Computed values

According to PBEsol, BaGa5Rh2 in C2/m, #12 has a DOS within ~0.4 eV of EF of 0.457 states/eV per atom.
According to PBEsol+D3(BJ), SrCaGa4 in F-43m (remark: doubtful) has a DOS within ~0.4 eV of EF of 0.547 states/eV per atom.
At the PBEsol level, Al3FeSi2 in I4cm, #108 shows a DOS within ~0.4 eV of EF of 0.244 states/eV per atom.
According to HSE06, N_O in fluorite AmO2 (1 of 16 replaced) (remark: doubtful) has a DOS within ~0.4 eV of EF of 0.312 states/eV per atom and a near-EF spin polarization of 100 %.